DFT results

V3FePt12 (P4/mmm), Au substituting for Pt (site 2 of 5), 8.33% Au by DFT-HSE06 → density of states within about 0.4 eV of the Fermi energy 0.457 states/eV per atom, spin polarization ratio near the Fermi energy 10.63 %, net magnetic moment of the simulation cell (spin only) 9.115 μB, max. atomic spin moment ms 3.687 μB
TiVGe (Pnma, no. 62) by DFT-PBEsol → volume 14.6 Å^3/atom
FeOsIn6 (Pmn21, no. 31) by TM (remark: doubtful: the gap is so narrow that the bands may be inverted) → directionally averaged hole effective mass (harmonic mean) 1.024 m0
AgCu2Zn3 (P4/mmm), (110) surface, 4.0 Å film by DFT-PBEsol (remark: doubtful) → density of states within about 0.2 eV of the Fermi energy 0.391 states/eV per atom
MgSe2 (R-3m, no. 166), neutral magnesium antisite on the selenium site (Mg(Se)), cell size N_atoms = 24 by PBEsol+D3 → calculated electronic gap between occupied and empty levels 0.169 eV
YScSb (P4/nmm, no. 129) by MACE-MPA-0 (machine-learned potential) → volume 25.9 Å^3/atom
HfTi2O (Cmmm, no. 65) by r2SCAN+D3(BJ) → density of states within about 0.2 eV of the Fermi energy 0.456 states/eV per atom, mean carrier speed at the Fermi energy 3.746 10⁵ m/s
TiCu6GeSe8 (I-4m2, no. 119), neutral vacancy on the selenium sublattice (V(Se)) (next to 3 Cu and 1 Ti), cell size N_atoms = 32 by MS1 → density of states within about 0.4 eV of the Fermi energy 0.427 states/eV per atom
Hf6PdAs2 (P31m, no. 157) by DFT-r2SCAN → unit cell dimension a 7.494 Å, c 3.584 Å
SnGeS3 (P21/c, no. 14), bromine atom occupying a sulfur lattice site (Br(S)) (site 2 of 3), 1 in every 24 substituted by r2SCAN+rVV10 → unit cell dimension a 7.316 Å, unit-cell edge length b 10.02 Å, c 7.000 Å, average distance from the dopant site to its 2 nearest neighbors 2.668 Å, relative change in volume per atom 1.557 %
MnRh6Al5 (Cmmm), (010) surface, 12.6 Å film by DFT-PBEsol → surface energy γ 2.21 J/m2
TiNb, (110) slab, thickness: approx. 14 Å by DFT (LDA) → WF 4.23 eV
Co6Hf2ZrSi6 (C2/m, no. 12) by DFT-r2SCAN → unit cell dimension a 14.19 Å, unit-cell edge length b 5.240 Å, c 5.454 Å
In4GaScN6 (Pmm2, no. 25) by MACE-MPA-0 (machine-learned potential) → volume 15.1 Å^3/atom
Cd6S5Se (P2/m, no. 10) by DFT-r2SCAN → unit cell dimension a 6.730 Å, unit-cell edge length b 3.885 Å, c 9.515 Å
Mg2YAs2, (11-20) film, about 11 Å thick (on the ordered crystal's own axes) by BLYP → WF 2.78 eV
YIr3 (C2/m, no. 12) by DFT-r2SCAN → density of states within about 0.4 eV of the Fermi energy 0.831 states/eV per atom
NbMo2ReS8 (Pmm2), I substituting for S (next to 1 Mo and 2 Nb), 1 in 16 by r2SCAN+D3(BJ) → substitution energy E_sub 0.91 eV
TiCoNi2 (P4/mmm), Fe substituting for Ni, 1 in 16 by PET-OMat-S (machine-learned potential) → substitution energy E_sub 0.57 eV
C1b MnRhSb, (110) facet, t_film = 4.2 Å by DFT-HSE06 (remark: doubtful: it includes the strain energy of another functional's geometry) → surface energy γ 1.11 J/m2
RhPdZnGa, (110) slab, around 8 angstroms thick, outermost gallium swapped out for aluminum by BLYP (remark: doubtful) → density of states within about 0.2 eV of the Fermi energy 0.377 states/eV per atom
KTaO3 (R-3), (11-20) surface, 5.4 Å film by MACE-MPA-0 (machine-learned potential) → surface energy γ 0.41 J/m2
V12Ga2NiPd (Fm-3, no. 202) by v2-sregTM → magnetic moment per atom 0.20 Bohr magnetons per atom
In3Ga2P5 (Imm2, no. 44), (100) facet, t_film = 8.0 Å by HSEsol (remark: doubtful: it includes the strain energy of another functional's geometry) → surface energy γ 0.78 J/m2